At the rev-vdW-DF2 level, the band of the scissor of NH2 bonded to Si (4 modes per cell) at the reacting site after the step N-H* + HfI4 → N-HfI3* + HI on β-Si3N4(0001) with 6.0 NH2 and 6.0 NH per nm² (1.5 nm² cell) (remark: not checked against measurements; the product may have lower forms) shows an infrared band strength per cell for out-of-plane polarisation of 63 km/mol. According to rev-vdW-DF2, the band of the antisymmetric Ga-O stretch of OH bonded to Ga and W (mixed with the skeletal bend at W bonded to four F and three O; symmetric W-O stretch of OH bonded to Ga and W; one mode per cell) at the reacting site after the step O-WF5* + H2O → O-WF4(OH)* + HF (earlier: WF6 binds at O-H and loses F as HF) on amorphous InGaZnO4 surface with 6.9 OH groups per nm² (1.2 nm² surface cell) (remark: not checked against measurements; one small patch, and a learned potential made the glass; the product may have lower forms) has an infrared band strength per cell for out-of-plane polarisation of 8.7 km/mol. According to r2SCAN+rVV10, the band of the antisymmetric deformation of CH3 bonded to two Al (2 modes per cell) at the reacting site after the step O-SiMe3* + Al2Me6 → O-Al2Me5* + SiMe4 (earlier: SiMe3(NMe2) binds at O-H and loses NMe2 as HNMe2) on hydroxylated α-cristobalite SiO2(101) (single silanols, 4.9 OH/nm²) (1.6 nm² surface cell) (remark: not checked against measurements; the product may have lower forms) has an infrared band strength per cell for out-of-plane polarisation of 0.3 km/mol. According to DFT-PBEsol, the band of the antisymmetric Ru-C stretch of CH bonded to two C and two Ru (mixed with the antisymmetric Ru-C stretch of CH bonded to two C and Ru; one mode per cell) at the reacting site after the step RuCp2 → C10H9Ru* + H* (RuCp2 dissociates at a C-H bond of a ring) on clean (0001) surface of ruthenium (1.0 nm² surface cell) (remark: not checked against measurements; the product may have lower forms) has an infrared band strength per cell for out-of-plane polarisation of 0.6 km/mol. According to DFT-PBEsol, the band of the skeletal bend at CH bonded to two C and two Mo (2 modes per cell) at the reacting site after the step RuCp2 → Ru(C5H5)* + C5H5* on clean (110) surface of molybdenum (1.1 nm² surface cell) (remark: not checked against measurements; the product may have lower forms) has an infrared band strength per cell for out-of-plane polarisation of 0.1 km/mol. At the r2SCAN+rVV10 level, the band of the rock of SiH2 bonded to Cl and Ge (one mode per cell) at the reacting site after the step SiH3Cl(g) → SiH2Cl* + H* (at neighbouring atoms of two dimers in one row (bare Si and bare Ge)) on bare silicon (001) surface with a 2×1 reconstruction (2.4 nm² surface cell) (remark: not checked against measurements; the product may have lower forms) shows an infrared band strength per cell for out-of-plane polarisation of 0.1 km/mol. At the rev-vdW-DF2 level, the band of the C-H stretch of CH bonded to two C and Ir (2 modes per cell) at the reacting site after the step Pt(MeCp)Me3 → Pt(MeCp)Me2* + Me* on clean (111) surface of iridium (1.0 nm² surface cell) (remark: not checked against measurements; other bonds also changed, which the equation doesn't show; the product may have lower forms) shows an infrared band strength per cell for out-of-plane polarisation of 0.2 km/mol. According to r2SCAN+rVV10, the band of the C-O stretch of CO bonded to Ru (mixed with the C-O stretch of CO bonded to Al; the higher in wavenumber of 2 such; one mode per cell) at the reacting site after the step Ru(dmbd)(CO)3 → Ru(dmbd)(CO)2* + CO* (dmbd = 2,3-dimethylbutadiene) on clean (111) surface of aluminum (1.1 nm² surface cell) (remark: not checked against measurements; the product may have lower forms) has an infrared band strength per cell for out-of-plane polarisation of 160 km/mol.